2,2,6,6-tetramethyl-3,5-heptanedione (enol) adsorbed on amorphous Al2O3 with 7.2 OH per nm², coverage 0.45 per nm², intact | r²SCAN+rVV10 (remark: one small patch, and a learned potential made the glass; the surface is metastable, as it has a lower form) | q_ads (Bader, net) -0.02 e | adsorption-induced change in vacuum level, ΔE_vac -0.59 eV
ZrCp(NMe2)3 adsorbed on bare amorphous InGaZnO4, coverage 0.86 per nm², intact | r²SCAN+rVV10 (remark: one small patch, and a learned potential made the glass; at best metastable, as a reacted form is lower in r2SCAN+rVV10) | q_ads (Bader, net) 0.26 e | adsorption-induced change in vacuum level, ΔE_vac -1.33 eV
SiH2 adsorbed on bare anatase TiO2(101), coverage 0.86 per nm², intact | r²SCAN+rVV10 (remark: the gap nearly closes, so it's sensitive to the cell and method) | q_ads (Bader, net) 1.67 e | adsorption-induced change in vacuum level, ΔE_vac -0.68 eV
CH3CHCH on Si-terminated C54-TiSi2(111) | rev-vdW-DF2 | total net Bader charge summed over the adsorbate atoms -1.24 e | adsorption-induced work function change at a coverage of one adsorbate per 1.36 nm² -0.27 eV | top harmonic vibrational frequency of the adsorbed species 3041 cm^-1
Si2 adsorbed on Al-terminated θ-CuAl2(001) | rev-vdW-DF2 (remark: some starts fell apart, so it may be short-lived) | total net Bader charge summed over the adsorbate atoms -2.00 e | adsorption-induced work function change at a coverage of one adsorbate per 1.46 nm² 0.33 eV | top harmonic vibrational frequency of the adsorbed species 315 cm^-1
single F atom adsorbed on an a-HfO2 slab bearing 6.7 OH per square nanometre, coverage 0.84 per nm² | r²SCAN+rVV10 (remark: one small patch, and a learned potential made the glass) | q_ads (Bader, net) -0.76 e | adsorption-induced change in vacuum level, ΔE_vac 0.62 eV | absolute Hirshfeld spin moment of the adsorbate 0.00 μB
SiMe2(NMe2)2 adsorbed on bare AlN(10-10), coverage 1.08 per nm², intact | r²SCAN+rVV10 (remark: at best metastable, as a reacted form is lower in r2SCAN+rVV10) | q_ads (Bader, net) -0.13 e | adsorption-induced change in vacuum level, ΔE_vac -1.92 eV
TaH2(NH3)Cp2 adsorbed on N-terminated ε-TaN(10-11) | rev-vdW-DF2 | total net Bader charge summed over the adsorbate atoms -0.74 e | adsorption-induced work function change at a coverage of one adsorbate per 1.96 nm² -0.91 eV | top harmonic vibrational frequency of the adsorbed species 3442 cm^-1
BBr2_ads on molybdenum (321) | rev-vdW-DF2 (remark: some starts fell apart, so it may be short-lived) | total net Bader charge summed over the adsorbate atoms -0.87 e | adsorption-induced work function change at a coverage of one adsorbate per 1.11 nm² 0.01 eV | top harmonic vibrational frequency of the adsorbed species 520 cm^-1
WCl adsorbed on W(110) | rev-vdW-DF2 (remark: some starts fell apart, so it may be short-lived) | total net Bader charge summed over the adsorbate atoms -0.19 e | adsorption-induced work function change at a coverage of one adsorbate per 1.14 nm² 0.43 eV | top harmonic vibrational frequency of the adsorbed species 367 cm^-1
SiH3SiHSiH3 adsorbed on (112)-oriented, Si-terminated tetragonal MoSi2 after prior adsorption of 12.1 O atoms/nm², 1.24 nm² cell | rev-vdW-DF2 (remark: the surface itself rearranges; the layer has a lower arrangement that the search missed; may include a further rebuilding of the surface) | total net Bader charge summed over the adsorbate atoms 0.00 e | work function change upon adsorption, ΔΦ -0.74 eV | top harmonic vibrational frequency of the adsorbed species 2188 cm^-1
InEt3 adsorbed on bare Cu(111), coverage 0.67 per nm², intact | r²SCAN+rVV10 (remark: at best metastable, as a reacted form is lower in r2SCAN+rVV10) | q_ads (Bader, net) -0.12 e | adsorption-induced work function change -0.27 eV
EtI adsorbed on Ru(0001), with a full layer of H in fcc hollows, coverage 0.99 per nm², intact | r²SCAN+rVV10 | q_ads (Bader, net) 0.03 e | adsorption-induced work function change -0.21 eV
CH3CHCHCH2 adsorbed on Rh(111) | rev-vdW-DF2 | total net Bader charge summed over the adsorbate atoms -0.06 e | adsorption-induced work function change at a coverage of one adsorbate per 1.01 nm² -0.78 eV | top harmonic vibrational frequency of the adsorbed species 3042 cm^-1
CH3CH2CH2 adsorbed on the Si-terminated TaSi2(10-12) surface | rev-vdW-DF2 | total net Bader charge summed over the adsorbate atoms -0.66 e | adsorption-induced work function change at a coverage of one adsorbate per 1.53 nm² -0.41 eV | top harmonic vibrational frequency of the adsorbed species 3012 cm^-1
Ir(cyclo[CCHCHCHCH])(cod) adsorbed on Ir(111), cod: 1,5-cyclooctadiene | rev-vdW-DF2 | total net Bader charge summed over the adsorbate atoms 0.16 e | adsorption-induced work function change at a coverage of one adsorbate per 1.61 nm² -1.36 eV | top harmonic vibrational frequency of the adsorbed species 3102 cm^-1
NF3 adsorption complex on hydroxylated wz-ZnO(10-10) (3.0 terminal OH/nm², 3.0 bridging OH/nm², 3.0 H2O/nm²), coverage 0.75 per nm², intact | r²SCAN+rVV10 (remark: at best metastable, as a reacted form is lower in r2SCAN+rVV10) | q_ads (Bader, net) -0.02 e | adsorption-induced change in vacuum level, ΔE_vac 0.03 eV
SiF2N(CH3)2* on the Ni-terminated δ-Ni2Si(100) surface (axes b < a < c) | rev-vdW-DF2 | total net Bader charge summed over the adsorbate atoms 0.08 e | adsorption-induced work function change at a coverage of one adsorbate per 1.05 nm² -0.24 eV | top harmonic vibrational frequency of the adsorbed species 3002 cm^-1
GeH4 adsorbed on Si-CH3-terminated a-SiO2 (4.1 Si-CH3 nm⁻²), coverage 0.69 per nm², intact | r²SCAN+rVV10 (remark: one small patch, and a learned potential made the glass) | q_ads (Bader, net) 0.02 e | adsorption-induced change in vacuum level, ΔE_vac 0.05 eV
CF4 adsorbed on β-Si3N4(0001) with 6.0 OH and 6.0 NH per nm², coverage 0.67 per nm², intact | r²SCAN+rVV10 (remark: the surface is metastable, as it has a lower form) | q_ads (Bader, net) -0.01 e | adsorption-induced change in vacuum level, ΔE_vac -0.08 eV
SiCH3 adsorbed on the Si-terminated Mo3Si(110) surface | rev-vdW-DF2 | total net Bader charge summed over the adsorbate atoms -0.04 e | adsorption-induced work function change at a coverage of one adsorbate per 1.35 nm² -0.30 eV | top harmonic vibrational frequency of the adsorbed species 3038 cm^-1
NbBr2 adsorbed on Si-terminated NbSi2(10-12) | rev-vdW-DF2 (remark: the surface itself rearranges) | total net Bader charge summed over the adsorbate atoms -0.22 e | adsorption-induced work function change at a coverage of one adsorbate per 1.53 nm² -0.17 eV | top harmonic vibrational frequency of the adsorbed species 230 cm^-1
HfCl4(ads) on clean Co(0001), coverage 1.19 per nm², intact | r²SCAN+rVV10 | q_ads (Bader, net) -0.55 e | adsorption-induced work function change -0.30 eV | absolute Hirshfeld spin moment of the adsorbate 0.28 μB
adsorbed atomic P on Al-terminated Al3Ta(110) | rev-vdW-DF2 | total net Bader charge summed over the adsorbate atoms -1.62 e | adsorption-induced work function change at a coverage of one adsorbate per 1.4 nm² 0.31 eV | top harmonic vibrational frequency of the adsorbed species 327 cm^-1